DFT results

MACE-MPA-0 (machine-learned potential) predicts that a Bi atom occupying a Pb lattice site (Bi_{Pb}) in CsPbBr3 (R-3c, No. 167) (1 in 6) has an energy of substitution of 0.78 eV.